Simulation summary

| compound | symmetry | theory | result |
|---|---|---|---|
| Hf2PtSe6 | R-3 | r2SCAN+D3(BJ) | shear modulus (Hill average) 17.90 GPa; Young's modulus (Hill average) 45.49 GPa; elastic constant C11 97.27 GPa; elastic constant C12 33.70 GPa; elastic constant C13 12.65 GPa |
| TiNb6Al | Amm2 | MACE-MPA-0 (machine-learned potential) | shear modulus (Hill average) 34.78 GPa; Young's modulus (Hill average) 96.71 GPa; Poisson's ratio (Hill average) 0.390; longitudinal speed of sound in a polycrystal 5.127 km/s; transverse speed of sound in a polycrystal 2.174 km/s; elastic Debye temperature 280.1 K |